Calculated properties

r2SCAN gives a Zn atom (bonded to 4 O; 3.70 Å from the defect) at an O vacancy (charge 0; the missing O was bonded to 1 In, 1 Ga and 2 Zn; nearest metals Zn at 1.8 Å, Ga at 1.9 Å, In at 2.0 Å, Zn at 2.5 Å and Zn at 3.7 Å) in amorphous InGaZnO4 (cooled at 270 K/ps) (remark: not checked against measurements; a learned potential made the glass; with the core hole its sign may differ) an initial-state Zn 1s core-level binding energy shift relative to the Zn average in the defect-free film of -0.30 eV and an initial-state ΔBE(Zn 1s) vs. the same atom without the defect of 0.03 eV.